First-principles data

reaction Ru(CH2CHCHCH2)(PhEt)* + O* → Ru(cyclo[C(CHCH3)CHCHCHCHCH])(CH2CHCHCH2)* + OH* on Ru(10-11), PhEt: ethylbenzene by optB88-vdW//rev-vdW-DF2 (remark: this method puts whole depositions too far uphill; a bond is so stretched that an adsorbate may be little more than its pieces) → reaction energy for separately adsorbed reactants and products -0.05 eV
O vacancy near the amorphous SiO2/amorphous InGaZnO4 interface (model 2), 1.3 Å into the amorphous InGaZnO4 from interface 2, total charge +1, reaction: H in the O vacancy → the vacancy + H on a nearby anion by HISS + transition-state theory with a kT/h prefactor (remark: one path at one site in one model; the products have a lower arrangement; not checked against measurements) → log10 of the ZPE-corrected reverse rate constant in s⁻¹ at 125 °C 6.5, log10 of the ZPE-corrected reverse rate constant in s⁻¹ at 400 °C 9.3
SiF2CH3* dissociation into CH3* and SiF2* on Mo(110) by RPBE//rev-vdW-DF2 (remark: not checked against measurements) → reaction energy for separately adsorbed reactants and products 0.05 eV
CoNbSi [Pnma, no. 62], at the r2SCAN equilibrium geometry, lattice constants ordered b < a < c by LAK + Boltzmann transport with a constant relaxation time (remark: the same calculation in r2SCAN missed its lab check on Hall coefficients for a constant mean free path; the mean Hall coefficient's sign depends on the scattering that is assumed) → ordinary low-field Hall coefficient RH for B ∥ a at 295 K (negative for electrons) -17.2 ×10⁻¹⁰ m³/C, ordinary RH (B ∥ b, B → 0, 295 K) 1.35 ×10⁻¹⁰ m³/C, ordinary Hall coefficient R0 in the low-field limit (T = 295 K, H ∥ c, negative for electrons) 1.42 ×10⁻¹⁰ m³/C, directionally averaged low-field Hall coefficient R0 at T = 295 K -4.82 ×10⁻¹⁰ m³/C
Ga-Zn-O in the amorphous phase (Ga:Zn at. ratio 1:5), Zn atom (bonded to 4 O at 1.94 to 2.03 Å), quenched structure 1, no defects by LAK on r2SCAN geometries (remark: such values missed their lab check; a learned potential made the glass) → ⁶⁷Zn NMR quadrupolar coupling parameter C_Q -21.4 MHz
one Mo atom inserted into an a-C:H network containing 36% hydrogen, charge state +1, EF at midgap, averaged over the lowest-energy site of each cell by PBEsol on r2SCAN geometries (remark: not checked against measurements; the glass is a bond-switching model) → solution energy relative to bulk Mo 3.11 eV, E_sol (ref. free Mo atom) -4.01 eV
In-Ga-O in the amorphous phase (In:Ga at. ratio 3:1), Ga atom (bonded to 4 O; 3.77 Å from the defect) at an O vacancy holding one H (charge +1; as H on metal; the missing O was bonded to 2 In and 1 Ga; nearest metals Ga at 1.8 Å, In at 2.6 Å, In at 2.6 Å, Ga at 2.9 Å and In at 3.6 Å) by r²SCAN (remark: not checked against measurements; a learned potential made the glass; without the cell's charged background, about 0.2 eV higher per unit of positive charge; with the core hole its sign may differ) → initial-state gallium 1s core-electron binding energy minus its mean value in the film without defects -0.06 eV, initial-state ΔBE(Ga 1s) vs. the same atom without the defect 0.02 eV
silicon vacancy (V_Si) in the vicinity of the Si(001)-HfO2 interface, 0.3 Å into the Si from interface 1, the upper (001) face of Si against HfO2, at a site bonded to 2 O + 2 Si by TASK (remark: one site in one model; a metastable level in HSE06; includes a wider rearrangement of the stack; not converged with the cell's size; the same calculation in HSE06 missed its lab check) → Et − Ev (-1/-2), Si 0.69 eV
the gas-phase reaction GeCp2 + H2O → GeCp(OH) + CpH by PBE0-D3(BJ) → absolute wavenumber of the transition state's imaginary normal mode 1117 1/cm, transition-state O-H bond length (bond being broken) 1.267 angstrom, transition-state Ge-C bond length (bond being broken) 3.521 angstrom, RTS(C-H) for bond formation 1.379 angstrom, RTS(Ge-O) for bond formation 1.975 angstrom
a-SiO2 with OH:Si = 1:6 (Si36O75H6 cell), reaction Si-O + H2O → Si-OH + H-O of one molecule with one Si-O bond, in the reactant complex for cleavage of one typical Si–O bond (length 1.62 Å, Si–O–Si angle 142°, Si center bound to 4 O, departing O to 2 Si) by r2SCAN+rVV10 (remark: the glass is a bond-switching model) → Bader charge on the attacked Si atom 3.25 e, net Bader charge on the departing O -1.64 e, net Bader charge on the reacting molecule's O -1.26 e, QTAIM charge of the transferred H atom 0.63 e
the reaction CHCHC* → CHC* + CH* on Si-terminated IrSi(011) (axes b < a < c) by optB88-vdW//rev-vdW-DF2 (remark: the same calculation in rev-vdW-DF2 missed its lab check; the barrier may be far too high, as the path may not begin at the reactant's lowest pose) → barrier height from the adsorbed reactant to the transition state 1.86 eV
normal O site near the interface of an amorphous Al2O3 film on amorphous InGa3Zn2O8, 1.9 Å into the amorphous Al2O3 from interface 2, total charge +1, reaction: O-H → H on another O, sought towards the channel's middle by HISS (remark: one path at one site in one model; not checked against measurements) → forward activation energy 0.64 eV, barrier height for the reverse reaction 0.26 eV, energy of reaction (final minus initial state) 0.38 eV
OH-terminated amorphous HfO2 (6.7 OH nm⁻²), surface O atom (bonded to H and Hf, and to Hf of the adsorbate; level with the adsorbate-free surface's top heavy atom; one of 2 alike) beside intact adsorbed HfBr4, θ = 0.84 nm⁻² by r2SCAN on r2SCAN+rVV10 geometries (remark: one small patch, and a learned potential made the glass) → initial-state Bader charge of O (no core hole) -1.33 e, Bader charge of O with the core hole (hole charge included) -0.82 e
Cl_O in amorphous In-Ga-Zn-O (In:Ga:Zn = 1:2:1), original O-site coordination: Ga, Zn and In at 1.85, 1.94 and 2.27 Å, respectively by HSE (remark: a learned potential made the glass; not checked against measurements; one site in one model) → incorporation energy of ½Cl2 into the O vacancy (initial charge 0, final charge +1, Fermi energy at the CBM, negative if exothermic) -2.14 eV, incorporation energy of ½Cl2 into the O vacancy (initial charge +2, final charge +1, Fermi energy at the CBM, negative if exothermic) -3.30 eV
gaseous AsOCl, name: chlorooxoarsenic by ωB97X-D3(BJ) → harm. freq. (mode 1/3, ascending) 258 1/cm, harm. freq. (mode 2/3, ascending) 411 1/cm, harm. freq. (mode 3/3, ascending) 1075 1/cm
cleavage of the Ge–H bond in the Ge(SiH3)F2–H cluster model of SiGe by HF2⁻ in aqueous solution, with 3 extra explicit water molecules and 1 M etchant, via an associative route by PBE0-D3(BJ)/SMD//B3LYP-D4 (remark: this method missed its lab check) → complexation free energy at 25 °C (reactant complex minus separated reactants) 20.4 kJ mol⁻¹, free-energy difference at 25 °C (first intermediate, an adduct, minus separated reactants) 12.7 kJ mol⁻¹, relative free energy at 25 °C of the adduct formed as the second intermediate, with the sum of the isolated reactants set to zero 62.7 kJ mol⁻¹, Gibbs energy of the third transition state relative to the separated reactants (Ge-H breaks and H transfer, 25 °C) 102.0 kJ/mol, relative free energy of the product complex (PC) at 25 °C, with the sum of the isolated reactants set to zero -11.3 kJ mol⁻¹
gas-phase dissociative ionization e⁻ + SiMe2(CF3) → SiMe(CF3) + CH3⁺ + 2 e⁻ by r2SCAN-D4//ωB97X-D3(BJ) (remark: not checked against measurements) → thermodynamic threshold energy at 0 K 12.99 eV
zinc-blende aluminium arsenide, nickel atom occupying an aluminum lattice site (NiAl), chemical potentials referenced to the elemental phases by r2SCAN with HSE06 band edges (remark: not checked against measurements) → defect formation enthalpy with the Fermi energy at midgap 2.17 eV, equilibrium charge state for a mid-gap Fermi level -1 e
amorphous InGaZnO4 of low density (4.75 g/cm³), O atom (bonded to 1 In and 3 Zn; 2.94 Å from the defect) at an O vacancy holding two H (charge 0; as two H on metals; the missing O was bonded to 2 In, 1 Ga and 1 Zn; nearest metals Zn at 2.0 Å, Ga at 2.4 Å, In at 2.5 Å, In at 2.5 Å and Ga at 3.3 Å) by LAK on r2SCAN geometries (remark: such values missed their lab check; a learned potential made the glass) → ¹⁷O NMR quadrupolar coupling parameter C_Q -1.73 MHz
interstitial hydrogen near the interface of a HfO2/SiO2 stack on Si0.75Ge0.25(001) strained to the Si lattice, interface 4: Si0.75Ge0.25(001)/SiO2, lower Si0.75Ge0.25 face, 0.4 Å into Si0.75Ge0.25, coordination: 2 Si (q = +1), 1 Si (q = -1) by HSE (remark: one site in one model; shallow levels aren't counted; its depth differs with its charge) → thermodynamically stable charge state for all Fermi levels in the Si0.75Ge0.25 gap -1 e
Cu in place of one Si atom 4.5 Å below the Si-terminated hexagonal MoSi2(10-11) surface by rev-vdW-DF2 → height of Cu relative to the top atomic plane of the clean surface -4.57 angstrom, Cu displacement from the ideal lattice site 0.05 angstrom, nearest-neighbor Cu–Si distance 2.46 angstrom, nearest-neighbor Cu–Mo distance 2.63 angstrom, Bader effective charge of Cu -0.22 e, largest shift in a host atom's position 0.13 angstrom
gas-phase reaction Sc(OMe)3 + NH3 → Sc(NH2)(OMe)2 + MeOH by ωB97M(2)//PBE0-D3(BJ) (remark: not checked against measurements) → 298 K reaction enthalpy 75.4 kJ mol⁻¹
gaseous BMe(NH3), name: ammine(methyl)boron by PBE0-D3(BJ)//ωB97X-D3(BJ) (remark: not checked against measurements) → vertical IP 6.11 eV, adiabatic ionization energy 5.63 eV
m-zirconium(IV) oxide, carbon atom occupying an oxygen lattice site next to a nitrogen atom occupying an oxygen lattice site (CO–NO), charge +1, on the O site with 3 Zr at 2.05 to 2.16 Å, atom: C with 1 N at 1.28 Å and 4 Zr at 2.34 to 2.84 Å, part of the defect by r2SCAN ΔSCF (remark: such values missed their lab check; less sure, as charge may have moved towards the hole) → ΔEB(C 1s) relative to C_i (q = +4) -7.77 eV, final-state contribution to the C 1s core-level shift relative to interstitial C in charge state +4 -1.40 eV